{"formula": "KLiIn2Se4", "sg": "I-4", "xc": "r²SCAN", "static dielectric constant": 9}
{"formula": "hexagonal potassium gallium oxide (KGaO₂)", "sg": "No. 194", "xc": "r²SCAN", "static dielectric constant": 11}
{"formula": "Sr2TaNO3", "sg": "Cmcm", "case": "-2.4% biaxial strain in the (010) plane", "xc": "GGA-PBEsol", "remark": "doubtful", "static dielectric constant": 79}
{"formula": "Fr2ZnF4", "sg": "I4/mmm", "xc": "GGA-PBEsol", "static dielectric constant": 10}
{"formula": "CaCd2Al2Se6", "sg": "P1", "case": "on the lattice of CaMg2Al2Se6", "xc": "GGA-PBEsol", "static dielectric constant": 10}
{"formula": "RaSnF6", "sg": "R-3", "case": "at 6 GPa", "xc": "r2SCAN+D3(BJ)", "static dielectric constant": 7}
{"formula": "trigonal KPtO₆I", "sg": "No. 149", "case": "+1.5% biaxial strain in the (11-20) plane", "xc": "r²SCAN", "static dielectric constant": 7}
{"formula": "rhombohedral Ba₂BiSbO₆", "sg": "No. 148", "case": "+2% biaxial strain in the (0001) plane, other dimensions held", "xc": "GGA-PBEsol", "static dielectric constant": 41}
{"formula": "Zn3Ga2Se6", "sg": "R3", "xc": "GGA-PBEsol", "remark": "doubtful", "static dielectric constant": 11}
{"formula": "M'-YTaO₄", "case": "-2% biaxial strain in the (100) plane", "xc": "GGA-PBEsol", "static dielectric constant": 16}
{"formula": "InAl4P5", "sg": "I-4", "xc": "GGA-PBEsol", "static dielectric constant": 11}
{"formula": "trigonal ordered Hf₀.₅Ti₁.₅GeC₃", "sg": "No. 156", "xc": "GGA-PBEsol", "remark": "doubtful", "static dielectric constant": 25}
{"formula": "cubic BAs", "sg": "F-43m", "case": "at 3 GPa", "xc": "r²SCAN", "static dielectric constant": 9}
{"formula": "Li2CdThTe4", "sg": "P2/m", "xc": "r²SCAN", "static dielectric constant": 43}
{"formula": "orthorhombic HfSi₂GeO₈", "sg": "No. 35", "xc": "GGA-PBEsol", "static dielectric constant": 26}
{"formula": "monoclinic lithium silver gallium oxide (LiAg₂Ga₃O₆)", "sg": "No. 12", "xc": "r²SCAN", "static dielectric constant": 11}
{"formula": "CuScCl4", "sg": "I-4", "xc": "GGA-PBEsol", "static dielectric constant": 5}
{"formula": "tetragonal YSi₂TaSe₈", "sg": "No. 119", "xc": "r2SCAN+D3(BJ)", "remark": "doubtful", "static dielectric constant": 25}
{"formula": "tetragonal zinc indium selenide (ZnIn₂Se₄)", "sg": "No. 111", "xc": "GGA-PBEsol", "remark": "doubtful", "static dielectric constant": 12}
{"formula": "monoclinic ordered Zn₁.₅Cd₀.₅OSe", "sg": "No. 5", "xc": "r²SCAN", "remark": "doubtful", "static dielectric constant": 12}
{"formula": "tetragonal cesium silver bromide (CsAgBr₂)", "sg": "No. 129", "xc": "r2SCAN+D3(BJ)-ATM", "static dielectric constant": 8}
{"formula": "orthorhombic Be₂SiCN₄", "sg": "No. 24", "xc": "GGA-PBEsol", "static dielectric constant": 8}
{"formula": "tetragonal ordered Mg₀.₂Zn₀.₈Se", "sg": "No. 119", "xc": "r2SCAN+D4", "static dielectric constant": 9}
{"formula": "Mg4SeTe3", "sg": "R3m", "case": "on the lattice of Mg4STe3", "xc": "GGA-PBEsol", "static dielectric constant": 8}
{"formula": "PdTl2F6", "sg": "Fm-3m", "xc": "r²SCAN", "remark": "doubtful: two programs disagree under PBEsol", "static dielectric constant": 13}
{"formula": "monoclinic ordered K₀.₅Rb₀.₅AlTe₂", "sg": "No. 10", "xc": "GGA-PBEsol", "static dielectric constant": 13}
{"formula": "orthorhombic potassium sodium gold selenide (KNa₂AuSe₂)", "sg": "No. 58", "xc": "GGA-PBEsol", "static dielectric constant": 11}
{"formula": "SrCaNI", "sg": "P-3m1", "case": "-1.5% biaxial strain in the (0001) plane", "xc": "GGA-PBEsol", "static dielectric constant": 15}
{"formula": "triclinic ordered SrSi₁.₅Ge₀.₅O₅", "sg": "No. 2", "xc": "GGA-PBEsol", "static dielectric constant": 12}
{"formula": "orthorhombic Au₂SiSe₃", "sg": "No. 36", "xc": "GGA-PBEsol", "remark": "doubtful", "static dielectric constant": 9}
{"formula": "tetragonal AcSBr", "sg": "No. 129", "xc": "r²SCAN", "static dielectric constant": 12}
{"formula": "hexagonal GeO₂", "case": "+6.75% shear strain between [1-100] and [11-20]", "xc": "r²SCAN", "static dielectric constant": 6, "experiment": "unstrained GeO2 (phase not stated): static permittivity = 7.44 (in the basal plane, 298 K, infrared)"}